First-principles data

[r²SCAN] AlGa₃As₂Sb₂ (space group P1, No. 1), neutral V_Ga center (site 1 of 3), 32-atom cell, from the pure elements: formation energy E_f = 3.1 eV
[GGA-PBEsol] ScNi2Zn10 (space group P-1), neutral Sc-on-Ni antisite (site 2 of 2), 26-atom cell, from the pure elements: formation energy E_f = 1.0 eV
[rev-vdW-DF2] CdLiRbS₂ (space group C2/m, No. 12), neutral V_Li center, 30-atom cell, from the pure elements (remark: doubtful: it includes the strain energy of another functional's geometry): formation energy E_f = 3.3 eV
[r²SCAN] ZnIr₅Mg₂B₂ (space group P4/mbm, No. 127), neutral V_B center, 40-atom cell, from the pure elements: formation energy E_f = 2.5 eV
[r²SCAN] Bi₂Pd₂Sr (space group P1̄, No. 2), neutral V_Pd center (9-fold site), 30-atom cell, from the pure elements: formation energy E_f = 0.8 eV
[r2SCAN+D3(BJ)] ScSbSe₂Te (space group P1, No. 1), neutral Seᵢ center, 40-atom cell, from the pure elements: formation energy E_f = 1.1 eV
[PET-OMAD-S (machine-learned potential)] AlRu₂La₂ (space group Immm, No. 71), neutral La_Al center, 35-atom cell, from the pure elements: formation energy E_f = 0.4 eV
[r²SCAN] Zn₃Cd₂SSe₄ (space group C2, No. 5), neutral Zn_Cd center, 40-atom cell, from the pure elements: formation energy E_f = -0.1 eV
[PET-OMat-S (machine-learned potential)] FeCoAl2 (space group P4/mmm), neutral Al vacancy, under +2.25% of biaxial strain in the (001) plane, 32-atom cell, from the pure elements: formation energy E_f = 3.2 eV
[PET-OMat-S (machine-learned potential)] Ga₂Cu₂Y (space group I4/mmm, No. 139), neutral V_Y center, 25-atom cell, from the pure elements: formation energy E_f = 3.6 eV
[LDA] SnZrS₂Se₂ (space group Cc, No. 9), neutral V_S center (3-fold site), 24-atom cell, from the pure elements (remark: doubtful: it includes the strain energy of another functional's geometry): formation energy E_f = 1.4 eV
[SOGGA11] Pd2AuTe6 (space group P-31m), neutral Pd-on-Te antisite, 27-atom cell, from the pure elements (remark: doubtful: it includes the strain energy of another functional's geometry): formation energy E_f = 0.8 eV